BeO (P63mc), inversion domain boundary of the type IDB* on (11-20), repeated every 30 Å / HSE06 on r2SCAN geometries (remark: not checked against measurements) / calculated band gap narrowing: 0.063 eV / valence band edge relative to the perfect crystal's: 0.058 eV / conduction band edge relative to the perfect crystal's: -0.004 eV / calculated band gap without the fault: 9.564 eV
the gas-phase reaction Y(hfac)3 → Y(hfac)2 + hfac, hfac: hexafluoroacetylacetonato / a collision-limit estimate on ωB97M-V//PBE0-D3(BJ) (remark: not checked against measurements) / log10 of an upper bound on the high-pressure rate constant in s⁻¹ (200 °C): -33.3 / log10 of an upper bound on the high-pressure rate constant in s⁻¹ (300 °C): -23.7 / log10 of an upper bound on the high-pressure rate constant in s⁻¹ (400 °C): -17.0
amorphous mixed oxide of indium, gallium and zinc in the atomic proportions 2:2:1, O atom (bonded to 3 In and 1 Ga; 2.76 Å from the defect) at interstitial H (charge +1; as a hydroxyl; nearest metals Ga at 2.4 Å, Ga at 2.4 Å, In at 2.9 Å, In at 3.1 Å and Ga at 3.1 Å) / LAK on r2SCAN geometries (remark: such values missed their lab check; a learned potential made the glass) / quadrupole coupling C_Q of ¹⁷O: 2.58 MHz
amorphous InGaZnO4 cooled from the melt at 3 K/ps, Ga atom (with a share of the trapped electrons; neighbours O at 1.93, 2.02, 2.04 and 2.09 Å; nearest metal In at 2.76 Å; 3.01 Å from the defect) at interstitial H (charge -1; as a hydroxyl; nearest metals Zn at 2.3 Å, Zn at 2.5 Å, In at 2.6 Å, In at 2.6 Å and Ga at 3.0 Å) / r2SCAN (remark: a learned potential made the glass; it may ionize in a larger cell; metals trap two of the electrons, and in HSE06 such forms are almost never as stable as charge +1) / gain of s electrons in the atom's sphere (relative to the same atom without the defect): 0.06
clean (111) surface of copper, reaction [C2H3O2]* + Hf(NMe2)4 → NMe2* + [C2H3O2]Hf(NMe2)3* (Hf(NMe2)4 = tetrakis(dimethylamido)hafnium) at a full inhibitor layer of acetic acid (bound by AcOH → C2H3O2* + ½ H2; 6.7 per nm²), surface cell area 1.48 nm² / optB88-vdW//r2SCAN+rVV10 (remark: not checked against measurements; a lower path may exist; from a constrained structure, not a true saddle) / transition-state energy (relative to the separated reactants): 1.93 eV / activation barrier (from the adsorbed state): 2.68 eV
dissociation step *Ru(CH2CHCHCH2)(CO)2 → *Ru(CO)2 + *CH2CHCHCH2 on the (0001) facet of Ru / optB88-vdW//rev-vdW-DF2 (remark: the same calculation in rev-vdW-DF2 missed its lab check; the saddle has no imaginary mode on a rigid slab) / activation barrier from the adsorbed reactant: 0.42 eV
atomic N adsorbed on bare Ta(110), coverage 0.81 per nm² / vdW-DF2 / shortest bond from adsorbate N to surface Ta: 2.06 Å
non-crystalline Al2O3 carrying 7.2 OH per nm² of surface, surface O atom (bonded to S of the adsorbate; 1.1 Å below the adsorbate-free surface's top heavy atom) beside reacted SF4 (split into F2OS (with O from the slab, with no bond to the surface), HF (with H from the slab, with no bond to the surface) and F (on Al)), surface coverage 0.90 nm⁻² / r2SCAN on r2SCAN+rVV10 geometries (remark: one small patch, and a learned potential made the glass; the surface is metastable, as it has a lower form; other products may be lower) / Bader charge of O (ground state): -1.30 e / Bader charge of O (with the core hole, counting its charge): -0.74 e
a free-standing (101) film of 12 cation layers cut from polar orthorhombic (Pca21) HfO2, polar axis c, bare / PBEsol on r2SCAN+rVV10 geometries (remark: not checked against measurements; it may have no barrier to the lower form; only metastable) / vacuum level at the polarization's positive face minus that at its negative face: -3.78 eV
gaseous Se(SiMe3)Cl⁺, doublet, cation of: chloro(trimethylsilyl)selenium / ωB97X-D3(BJ) / Hirshfeld charge on the Se atom: 0.41 e / Hirshfeld charge on the trimethylsilyl ligand: 0.47 e / Hirshfeld charge on the Cl atom: 0.13 e / Hirshfeld spin population on the Se atom: 0.76 / Hirshfeld spin population on the trimethylsilyl ligand: 0.05 / Hirshfeld spin population on the Cl atom: 0.18
indium(III) nitride, tungsten in an interstitial position (W_i) / HSE06 (remark: the guest may have taken a host atom's site; this charge state isn't settled) / distance from the W atom to its nearest neighbour, N (charge +6): 1.86 Å / distance from the W atom to its nearest neighbour, N (charge +5): 1.86 Å
a-Zn2SiO4, reaction Si-O + HF → Si-F + H-O of one molecule with one Si-O bond, one reaction site chosen for a low transition state: 1.6 Å bond, attacked Si 4-fold coordinated by O, leaving O linked to 1 Si and 1 Zn at 109° from the bond / transition-state theory on r2SCAN+rVV10 (remark: not checked against measurements; a learned potential made the glass; other bonds change too; the molecule is no longer intact at the start; rough, as the saddle's unstable mode wasn't resolved; a higher saddle may lie on the way; no tunnelling or back reaction) / log10 of the prefactor in s⁻¹ (including the zero-point term, 25 °C): 12.5 / log10 of the prefactor in s⁻¹ (including the zero-point term, 400 °C): 12.8 / log10 of the prefactor in s⁻¹ (including the zero-point term, 900 °C): 13.0